Compound  Case  Functional  Remark  Binding energy per atom against isolated adatoms (positive if bound) [eV]  Energy to detach one atom as an isolated adatom [eV]  Energy per atom relative to the bulk metal [eV]  Binding energy per atom against free atoms (positive if bound) [eV]
2-atom Pt cluster on TiN(111) terminated by a complete NH layer at the positions of the next N layer  lowest-lying isomer found, unreacted with the support  RPBE  the same calculation in r2SCAN+rVV10 missed its lab check; rests on an intact structure that is metastable against reacting with the surface; an idealized termination  0.83  1.66  2.55  2.27